Simulation summary

HfNbCSi (space group R3m, #160) was studied in PBE, where its DOS within ~0.2 eV of E_F equals 0.701 states/eV per atom and its Fermi velocity averaged over the Fermi surface equals 3.426 10⁵ m/s.